{"compound": "ScCrN2", "space_group": "R-3m, rhombohedral", "system": "(10-14) slab, ScCrN2-terminated, with ScCrN2 beneath, from the bulk band edges", "method": "r2SCAN meta-GGA", "CBM depth below vacuum [eV]": 2.31}
{"compound": "LaAgOS (lanthanum silver oxysulfide)", "space_group": "P4/nmm, tetragonal", "system": "(102) slab, AgO-terminated, with S beneath, from the bulk band edges", "method": "HSE06 hybrid DFT", "CBM depth below vacuum [eV]": 2.80}